Calculations on H2O on GaN(10-10) with OH on all top Ga sites and H on all top N sites, one per site (1.01 intact molecules per nm²) with HSE06-D3//r2SCAN+rVV10 (remark: not checked against measurements) yield an energy of adsorption, negative when adsorption is favorable of -0.62 eV.
Calculations on GaMe3 adsorbed on bare monoclinic HfO2(001) (coverage 0.95 per nm², intact) with ωB97M-V//r2SCAN+rVV10 (remark: not checked against measurements; the surface is metastable, as it has a lower form) yield an energy of adsorption, negative when adsorption is favorable of -1.64 eV.
Calculations on C2H6 adsorbed on bare anatase TiO2(101) (coverage 0.86 per nm², intact) with ωB97M-V//r2SCAN+rVV10 yield an energy of adsorption, negative when adsorption is favorable of -0.36 eV.
With ωB97M-V//r2SCAN+rVV10, we obtain for EtSH adsorbed on α-cristobalite SiO2(101) with 4.9 F per nm² (0.61 intact molecules per nm²) (remark: not checked against measurements) an energy of adsorption, negative when adsorption is favorable of -0.39 eV.
Calculations on WF6 adsorbed on H-terminated Ge(100)-(2×1) with one H per dimer atom (0.78 intact molecules per nm²) with RPBE-D3//r2SCAN+rVV10 (remark: not checked against measurements; the gap nearly closes, so it's sensitive to the cell and method) yield an energy of adsorption, negative when adsorption is favorable of -0.39 eV.
With r2SCAN+rVV10, we obtain for TaCl5 adsorbed on Cl-terminated Si(100)-(2×1) with one Cl per dimer atom (0.85 intact molecules per nm²) (remark: not checked against measurements) an energy of adsorption, negative when adsorption is favorable of -0.39 eV.
Calculations on AlMe3 adsorbed on amorphous Al2O3 with 7.2 OH per nm² (coverage 0.90 per nm², intact) with RPA@PBEsol//r2SCAN+rVV10 (remark: not checked against measurements; one small patch, and a learned potential made the glass; counts from the monomer, though the vapour can be largely dimers; the surface is metastable, as it has a lower form; at best metastable, as a reacted form is lower in r2SCAN+rVV10; a bond of the surface opens) yield an energy of adsorption, negative when adsorption is favorable of -1.61 eV.
With r2SCAN+rVV10//rev-vdW-DF2, we obtain for Br-precovered Mo(110) (6.2 Br per nm²) with adsorbed BH3 (simulation cell of 1.12 nm² in the surface plane) (remark: the same calculation in rev-vdW-DF2 missed its lab check on clean surfaces) an Ead (negative = bound) of -2.47 eV and an E_ads − E_ads(clean surface), positive if weaker of 0.71 eV.
With RPA@PBEsol//r2SCAN+rVV10, we obtain for MeOH adsorbed on Si0.5Ge0.5(100)-(2×1), with one H on each dimer atom (coverage 0.82 per nm², intact) (remark: not checked against measurements; one random arrangement of the alloy) an energy of adsorption, negative when adsorption is favorable of -0.22 eV.
With RPBE, we obtain for atomic S adsorbed on Ru(0001), with a quarter layer of O in hcp hollows (2×2) (coverage 0.99 per nm²) (remark: not checked against measurements) an energy of adsorption, negative when adsorption is favorable of -4.75 eV.
Calculations on atomic O adsorbed on bare NiAl(110) (coverage 1.08 per nm²) with rev-vdW-DF2 (remark: the same calculation in r2SCAN+rVV10 missed its lab check) yield an energy of adsorption, negative when adsorption is favorable of -6.30 eV and a binding energy relative to ½ O2 (negative = more stable than ½ O2) of -3.22 eV.
Calculations on HCl adsorbed on the mixed nickel/silicon-terminated (111) face of NiSi already covered with 10.4 oxygen atoms per square nanometer (simulation cell of 1.16 nm² in the surface plane) with rev-vdW-DF2 (remark: this method missed its lab check on clean surfaces; the surface itself rearranges; the layer rearranges into a lower form than its reference; the layer has a lower arrangement that the search missed; the search may have missed a lower arrangement of the layer; may include a further rebuilding of the surface) yield an Ead (negative = bound) of -0.32 eV.
Calculations on MoO2Cl2/wz-ZnO(10-10) (clean) (0.75 intact molecules per nm²) with HSE06-D3//r2SCAN+rVV10 (remark: not checked against measurements; partly dissociated, with a bond stretched by over 18%; at best metastable, as a reacted form is lower in r2SCAN+rVV10) yield an energy of adsorption, negative when adsorption is favorable of -2.92 eV.
Calculations on NbCl5 on a distorted clean cubic TaN(100) surface (0.65 intact molecules per nm²) with r2SCAN+rVV10 (remark: this method missed its lab check; distant slab atoms move, so it may depend on the cell's size; the thin slab distorts; the surface is metastable, as it has a lower form) yield an energy of adsorption, negative when adsorption is favorable of -6.52 eV.
With RPBE-D3//r2SCAN+rVV10, we obtain for InMe3 adsorbed on amorphous Si2N2O with 1.7 NH2, 3.4 OH and 3.4 NH per nm² (0.85 intact molecules per nm²) (remark: not checked against measurements; one small patch, and a learned potential made the glass; the surface is metastable, as it has a lower form) an energy of adsorption, negative when adsorption is favorable of -0.81 eV.
With r2SCAN+rVV10, we obtain for Hf(NEtMe)4 adsorbed on TiN(111), with a full layer of O in the places of the next N, and H on one O in three (0.62 intact molecules per nm²) (remark: not checked against measurements; an idealized termination; at best metastable, as a reacted form is lower in r2SCAN+rVV10) an energy of adsorption, negative when adsorption is favorable of -1.15 eV.
Calculations on BuPO3H2 adsorbed on bare α-MoO3(010) (0.77 intact molecules per nm²) with RPBE-D3//r2SCAN+rVV10 (remark: not checked against measurements) yield an energy of adsorption, negative when adsorption is favorable of -0.48 eV.
With r2SCAN+rVV10//rev-vdW-DF2, we obtain for Al(CH3)Br2 adsorbed on the Al-terminated Al3Ti(110) surface (remark: the same calculation in rev-vdW-DF2 missed its lab check) an Ead (negative = bound) of -1.96 eV and a formation energy referenced to solid Al and gas-phase HBr, CH4 and H2 of -3.50 eV.
With r2SCAN+rVV10, we obtain for Ti(OtBu)4 adsorbed on bare Cu(111) (0.67 intact molecules per nm²) (remark: this method missed its lab check) an energy of adsorption, negative when adsorption is favorable of -1.17 eV.
With r2SCAN+rVV10//rev-vdW-DF2, we obtain for CO2 adsorbed on Ir(111) precovered with 5.8 O per nm² (1.03 nm² cell) (remark: the same calculation in rev-vdW-DF2 missed its lab check on clean surfaces) an Ead (negative = bound) of -0.37 eV and an E_ads − E_ads(clean surface), positive if weaker of -0.11 eV.
With optB88-vdW//rev-vdW-DF2, we obtain for SiCl3OC(CH3)(CHC(CH3)(O)) adsorbed on Si-terminated MnP-type RhSi(011) (axes b < a < c) (remark: the same calculation in rev-vdW-DF2 missed its lab check; a lower, chelated state may have been missed) an Ead (negative = bound) of -2.31 eV and a formation energy w.r.t. CH4(g), H2O(g), SiH4(g), HCl(g) and H2(g) of -0.03 eV.
With RPBE//rev-vdW-DF2, we obtain for CH3I adsorbed on Ni(111) (remark: the same calculation in rev-vdW-DF2 missed its lab check) an Ead (negative = bound) of -0.16 eV and a ΔE_form with CH4, HI and H2 gases as the energy reference of 0.57 eV.
With r2SCAN+rVV10//rev-vdW-DF2, we obtain for MoO2Cl2 adsorbed on Si-terminated Mo3Si(110) (remark: the same calculation in rev-vdW-DF2 missed its lab check) an Ead (negative = bound) of -3.19 eV and a formation energy referenced to solid Mo and gas-phase HCl, H2O and H2 of -3.51 eV.
With r2SCAN+rVV10 in VASP, we obtain for pyridine adsorbed on bare GaAs(110) (0.74 intact molecules per nm²) (remark: this method missed its lab check) an energy of adsorption, negative when adsorption is favorable of -1.39 eV.
Calculations on SiH2Cl2 on bare La2O3(0001) in its hexagonal polymorph (0.83 intact molecules per nm²) with rev-vdW-DF2//r2SCAN+rVV10 (remark: not checked against measurements; at best metastable, as a reacted form is lower in r2SCAN+rVV10) yield an energy of adsorption, negative when adsorption is favorable of -1.08 eV.
Calculations on CH3CH2CH2CH3 adsorbed on θ-CuAl2(001) with Al termination with RPBE//rev-vdW-DF2 (remark: the same calculation in rev-vdW-DF2 missed its lab check) yield an Ead (negative = bound) of 0.16 eV and a formation energy (reference species: CH4(g), H2(g)) of 2.54 eV.
With optB88-vdW//rev-vdW-DF2, we obtain for HCl adsorbed on Si-terminated ZrSi2(021) (axes c < a < b) (remark: the same calculation in rev-vdW-DF2 missed its lab check; some starts fell apart, so it may be short-lived) an Ead (negative = bound) of -0.25 eV.
With ωB97M-V//r2SCAN+rVV10, we obtain for HfCp2Me2 adsorbed on 4H-SiC(0001), with one OH on each top Si atom (1.02 intact molecules per nm²) (remark: not checked against measurements; an idealized termination) an energy of adsorption, negative when adsorption is favorable of -0.74 eV.
With ωB97M-V//r2SCAN+rVV10, we obtain for N2O on amorphous InGaZnO4 with 6.9 OH/nm² (0.86 intact molecules per nm²) (remark: not checked against measurements; one small patch, and a learned potential made the glass; the surface is metastable, as it has a lower form) an energy of adsorption, negative when adsorption is favorable of -0.45 eV.
Calculations on atomic Cl on β-Si3N4(10-10) with NH2 and NH groups at 4.5 and 4.5 per nm² respectively (θ = 0.76 nm⁻²) with ωB97M-V//r2SCAN+rVV10 (remark: not checked against measurements) yield an energy of adsorption, negative when adsorption is favorable of -0.82 eV and a binding energy relative to ½ Cl2 (negative = more stable than ½ Cl2) of 0.43 eV.
With r2SCAN+rVV10//rev-vdW-DF2, we obtain for ring-closed C(CHCH3)CHCHCHCH adsorbed on the silicon-terminated (111) face of NiSi2 (remark: the same calculation in rev-vdW-DF2 missed its lab check) an Ead (negative = bound) of -2.45 eV and a formation energy (reference species: CH4(g), H2(g)) of 6.89 eV.